Simulation summary

With DFT-HSE06, we obtain for moganite (SiO$_{2}$) (shear strain of +4.5% between the [010] and [001] directions) a calculated electronic band gap of 7.78 eV. When unstrained SiO2 (phase not stated) is measured, the band gap is 9.0 eV (indirect).
With DFT (LDA), we obtain for tetragonal GaCoGe [P4/nmm] ((001) in-plane biaxial strain of +2.4%, no out-of-plane cell relaxation) (remark: doubtful: the smearing may have much effect on the result) a spin polarization near E$_{F}$ of 0.81 % and a largest on-site spin moment of 0.287 μB.
With MS2, we obtain for tetragonal ZrKCs$_{2}$OF$_{5}$ [I4mm] (remark: doubtful: it includes the strain energy of another functional's geometry) a ΔH$_{f}$ of -3.11 eV/atom.
With DFT-r2SCAN, we obtain for tetragonal LaSbS [P4/nmm] (remark: doubtful) a RI at 589 nm of 1.865 and an extinction coefficient κ (λ = 589 nm) of 1.817.